Computed values

* La2NiAgZn (P21/m), (010) surface, 9.0 Å film: HISS+SOC density of states within about 0.2 eV of the Fermi level 0.579 states/eV per atom
* Ba2ZnSn (P21/m), (010) surface, 14.4 Å film: r²SCAN ionization potential 2.5 eV
* orthorhombic Nb$_{5}$Tl (Cmmm): PET-OMat-S (machine-learned potential) formation energy 0.1 eV per atom
* trigonal NbWAlC (P$\bar{3}$m1), neutral C vacancy defect (next to 6 W), 32-atom cell, chemical potentials of the pure elements: PET-OMat-S (machine-learned potential) formation energy -0.1 eV
* YNb2Pd9 (I4/mmm): optPBE-vdW density of states within about 0.4 eV of the Fermi level 0.472 states/eV per atom
* CaGeO3 perovskite (Pnma), Ga substituting for Ge, 1 in 8: PBEsol substitution energy 1.4 eV
* triclinic ordered BiI$_{0.5}$Br$_{2.5}$ (P1): r2SCAN+D3(BJ) shear modulus (Hill average) 5.52 GPa, Young's modulus (Hill average) 14.09 GPa, energy of mixing from BiBr3 and BiI3 in the R-3 structure 3.027 meV/atom, Poisson's ratio (Hill average) 0.277
* orthorhombic ordered W$_{0.5}$Mo$_{0.5}$ (Amm2): v2-sregTM theoretical band gap 0.0 eV
* V2NiCu (P4/mmm): vdW-DF3-opt1 density of states within about 0.4 eV of the Fermi level 1.042 states/eV per atom
* vysotskite (PdS), Bi on the Pd site (site 3 of 3), sublattice concentration 1/16: rVV10 (remark: doubtful: it includes the strain energy of another functional's geometry) substitution energy 0.5 eV
* tetragonal Rh$_{2}$Pt$_{9}$Au (P4/mmm), Zn on the Rh site, sublattice concentration 1/4: vdW-DF2 substitution energy -1.2 eV
* triclinic CsHS$_{2}$O$_{7}$(001) (P$\bar{1}$), 8.6-Å-thick slab: HSE06 surface energy 0.1 J/m²
* HfTaAu (P4/nmm), (100) surface, 10.3 Å film: r²SCAN surface energy 2.3 J/m²
* tetragonal MgPt$_{2}$In (P4/mmm): PBEsol density of states within about 0.4 eV of the Fermi level 0.284 states/eV per atom
* monoclinic LaSbO$_{4}$(001) (C2/c), 10.2-Å-thick slab: r2SCAN+D4 theoretical band gap 2.6 eV
* Fe3Al (Fm-3m), Hg substituting for Al, 1 in 8: r²SCAN substitution energy 2.2 eV
* orthorhombic Cu$_{2}$SiSe$_{3}$ (Cmc2$_{1}$): AK13 theoretical band gap 1.2 eV
* orthorhombic ScMnRh$_{6}$ (Pmmm), neutral Sc-on-Mn antisite defect, 32-atom cell, chemical potentials of the pure elements: PET-OMat-S (machine-learned potential) formation energy -1.9 eV
* tetragonal Ti$_{2}$Ge (P4/nmm), neutral H interstitial defect, 24-atom supercell, Ti-rich conditions: optB86b-vdW (remark: doubtful: it includes the strain energy of another functional's geometry) formation energy -0.7 eV
* YScAl4 (F-43m), Mg substituting for Sc, 1 in 8: AM05 (remark: doubtful: it includes the strain energy of another functional's geometry) substitution energy 1.4 eV
* monoclinic ordered Sn$_{0.375}$Ge$_{0.375}$Si$_{0.25}$ (Pm), Sb on the Sn site (next to 3 Ge and 1 Sn), sublattice concentration 1/12: r2SCAN+SOC (remark: doubtful: it includes the strain energy of another functional's geometry) substitution energy 0.6 eV
* orthorhombic WSnS$_{4}$ (Pmmn), two-dimensional structure, 2-layer slab: LDA work function 6.1 eV
* Mg2NiAg (Fm-3m), (110) surface, 4.5 Å film: LDA (remark: doubtful: it includes the strain energy of another functional's geometry) surface energy 1.1 J/m²
* monoclinic PtNb$_{2}$Te$_{6}$ (C2/m), two-dimensional structure, 2-layer slab: rVV10 cleavage energy 0.5 J/m²
* Al7P5As2 (Cm), Cd substituting for Al (site 6 of 7), 1 in 21: PBEsol substitution energy 1.8 eV
* tetragonal Tl$_{5}$Te$_{2}$Br (I4/mcm), neutral Te-on-Br antisite defect, 32-atom cell, chemical potentials of the pure elements: PET-MAD-S 1.6 (machine-learned potential) formation energy 1.5 eV
* tetragonal Ta$_{2}$WSi$_{2}$ (P4/mbm), neutral W vacancy defect, periodic cell with 30 atoms: r²SCAN mean outward shift of the defect site's first shell of neighbours -0.085 Å, largest shift of a host atom 0.110 Å
* monoclinic Au$_{5}$Sn$_{2}$Sb$_{2}$ (C2/m), neutral Sn vacancy defect, 27-atom cell, chemical potentials of the pure elements: PET-MAD-S 1.6 (machine-learned potential) formation energy 0.5 eV
* triclinic Au$_{13}$Cu$_{2}$(100) (P$\bar{1}$), 9.9-Å-thick slab: HSE06 work function 4.9 eV
* tetragonal Ti$_{2}$RhPtAg$_{2}$Al$_{2}$ (P$\bar{4}$m2): r²SCAN density of states within about 0.4 eV of the Fermi level 0.558 states/eV per atom
* tetragonal RuS (P4/nmm), two-dimensional structure, 4-layer slab: rVV10 cleavage energy 0.5 J/m²
* orthorhombic Sr$_{2}$ZnO$_{3}$ (Immm), N on the O site (next to 1 Zn), sublattice concentration 1/15: PBEsol net spin moment of the cell 1 μB, largest spin moment on one atom 0.499 μB